Computed values

HSE06 gives Na2SrSeS [P3m1] (3/3 superlattice) a density ρ of 3.102 g/cm^3, an average distance from each atom to its closest neighbor of 2.871 Å, an a-axis lattice constant of 4.524 Å, a unit-cell parameter c of 22.16 Å, a mean nearest-neighbour (NN) distance of selenium for a coordination number of 7 of 2.995 Å and a mean nearest-neighbour (NN) distance of sulfur for a coordination number of 7 of 2.928 Å.
r2SCAN gives YScTi4Co2 [Pm] (1 + 1 superlattice) a density ρ of 5.159 g/cm^3, an average distance from each atom to its closest neighbor of 2.477 Å, an a-axis lattice constant of 5.974 Å, a cell parameter along the b axis of 3.134 Å, a unit-cell parameter c of 7.755 Å and a cell angle beta (conventional cell) of 100.7 °.
r2SCAN predicts that V4AlInC2 [P-6m2] (1 + 1 superlattice) has a density ρ of 6.103 g/cm^3, an average distance from each atom to its closest neighbor of 2.219 Å, an a-axis lattice constant of 2.951 Å, a unit-cell parameter c of 13.33 Å, a mean nearest-neighbour (NN) distance of aluminum for a coordination number of 12 of 2.844 Å and a mean nearest-neighbour (NN) distance of indium for a coordination number of 12 of 2.927 Å.
PBEsol predicts that CrCoSi [P63/mmc] has a density ρ of 6.957 g/cm^3, an average distance from each atom to its closest neighbor of 2.339 Å, an a-axis lattice constant of 3.958 Å, a unit-cell parameter c of 4.893 Å and a mean nearest-neighbour (NN) distance of silicon for a coordination number of 11 of 2.482 Å.
r2SCAN gives Sc2Pt2Pd2ZnCd [P-4m2] (1 + 1 superlattice) a density ρ of 11.02 g/cm^3, an average distance from each atom to its closest neighbor of 2.779 Å, an a-axis lattice constant of 4.190 Å, a unit-cell parameter c of 7.471 Å, a mean nearest-neighbour (NN) distance of zinc for a coordination number of 12 of 2.824 Å and a mean nearest-neighbour (NN) distance of cadmium for a coordination number of 12 of 2.895 Å.
r2SCAN gives WPd4 [I4/m] a density ρ of 13.61 g/cm^3, an average distance from each atom to its closest neighbor of 2.718 Å, an a-axis lattice constant of 6.224 Å, a unit-cell parameter c of 3.838 Å and a mean nearest-neighbour (NN) distance of tungsten for a coordination number of 12 of 2.747 Å.
r2SCAN gives Cs2MoI3Br3 [P3m1] (1/1 superlattice) a density ρ of 4.544 g/cm^3, an average distance from each atom to its closest neighbor of 2.932 Å, an a-axis lattice constant of 7.927 Å, a unit-cell parameter c of 6.596 Å, an avg. NN distance (Br) of 2.562 Å and an avg. NN distance (I) of 2.775 Å.
PBEsol predicts that Pt2Pd2Ni2AlGa [Pmmm] (2/2 superlattice) has a density ρ of 12.72 g/cm^3, an average distance from each atom to its closest neighbor of 2.623 Å, an a-axis lattice constant of 3.569 Å, a cell parameter along the b axis of 3.861 Å, a unit-cell parameter c of 15.48 Å and a mean nearest-neighbour (NN) distance of gallium for a coordination number of 12 of 2.671 Å.
r2SCAN predicts that Zr2V2GeSi [P4mm] has a density ρ of 6.425 g/cm^3, an average distance from each atom to its closest neighbor of 2.620 Å, an a-axis lattice constant of 3.697 Å, a unit-cell parameter c of 7.283 Å and a mean nearest-neighbour (NN) distance of zirconium for a coordination number of 5 of 2.770 Å.
r2SCAN gives TiCuAu [P6/mmm] (1 + 1 superlattice) a density ρ of 11.18 g/cm^3, an average distance from each atom to its closest neighbor of 2.594 Å, an a-axis lattice constant of 4.509 Å, a unit-cell parameter c of 5.203 Å, a mean nearest-neighbour (NN) distance of gold for a coordination number of 11 of 2.773 Å and a mean nearest-neighbour (NN) distance of copper for a coordination number of 11 of 2.767 Å.
r2SCAN predicts that In2Cu5Ir5 [P2/m] (1/1 superlattice) has a density ρ of 14.46 g/cm^3, an average distance from each atom to its closest neighbor of 2.596 Å, an a-axis lattice constant of 4.784 Å, a cell parameter along the b axis of 2.819 Å, a unit-cell parameter c of 12.84 Å and a cell angle beta (conventional cell) of 90.39 °.
r²SCAN+D3(BJ) gives CuAuS2F2 [P2/m] (1/1 superlattice) a density ρ of 5.918 g/cm^3, an average distance from each atom to its closest neighbor of 1.982 Å, a cell parameter along the b axis of 5.169 Å, a unit-cell parameter c of 7.597 Å, a cell angle beta (conventional cell) of 94.44 ° and a mean nearest-neighbour (NN) distance of copper for a coordination number of 3 of 2.021 Å.
r2SCAN gives Zr2Al [Cmcm] a density ρ of 5.608 g/cm^3, an average distance from each atom to its closest neighbor of 2.982 Å, an a-axis lattice constant of 3.215 Å, a cell parameter along the b axis of 15.45 Å, a unit-cell parameter c of 4.996 Å and a mean nearest-neighbour (NN) distance of zirconium for a coordination number of 12 of 3.091 Å. Experiment gives Zr2Al (phase not stated) a density of 5.654 g/cm³ (X-ray density).
r2SCAN gives SrCaMg4In2O2 [P4/mmm] (2/2 superlattice) a density ρ of 4.130 g/cm^3, an average distance from each atom to its closest neighbor of 2.464 Å, an a-axis lattice constant of 4.476 Å, a unit-cell parameter c of 19.52 Å, a mean nearest-neighbour (NN) distance of calcium for a coordination number of 2 of 2.357 Å and a mean nearest-neighbour (NN) distance of strontium for a coordination number of 2 of 2.525 Å.
PBEsol predicts that Nb2Co4AlGa [P4/mmm] (1 + 1 superlattice) has a density ρ of 8.447 g/cm^3, an average distance from each atom to its closest neighbor of 2.546 Å, an a-axis lattice constant of 4.159 Å, a unit-cell parameter c of 5.891 Å, a mean nearest-neighbour (NN) distance of gallium for a coordination number of 8 of 2.553 Å and a mean nearest-neighbour (NN) distance of aluminum for a coordination number of 8 of 2.543 Å.
r2SCAN gives Sr2Zn2In4SnPb [P4mm] (1/1 superlattice) a density ρ of 6.697 g/cm^3 and an average distance from each atom to its closest neighbor of 2.886 Å.